formula, symmetry, system, theory, E_ads(H) with this run's functional [eV], E_ads(Cl) with this run's functional [eV], hydrogen adsorption energy minus chlorine adsorption energy with the functional chosen for this attempt [eV]
AuSbTe(110) slab, "C2/c, no. 15", slab: large, r2SCAN+rVV10, 0.45, -0.16, 0.60